Calculated properties

Hf₆NiGa₂ (P6̄2m, #189) | DFT-r2SCAN | mean Hf Bader volume: 17.8 Å³ | mean Ni Bader volume: 19.9 Å³ | mean Ga Bader volume: 22.9 Å³
Sc₆AsSe₂S₃ (C2/m, #12) | DFT-r2SCAN | mean Sc Bader volume: 11.0 Å³ | mean As Bader volume: 29.1 Å³ | mean Se Bader volume: 28.7 Å³ | mean S Bader volume: 25.2 Å³
Li₃Pu₂TiS₆ (C2/m, #12) | DFT-r2SCAN | mean Li Bader volume: 3.9 Å³ | mean Pu Bader volume: 19.9 Å³ | mean Ti Bader volume: 10.2 Å³ | mean S Bader volume: 29.6 Å³
EuGa2Sb2O7 (R32) | DFT-r2SCAN | mean Eu Bader volume: 19.8 Å³ | mean Ga Bader volume: 8.8 Å³ | mean Sb Bader volume: 23.3 Å³ | mean O Bader volume: 16.5 Å³